Zr₃Sc₂CSb₃ (#193) / DFT (r2SCAN) / magnetic moment: 0.06 μB/atom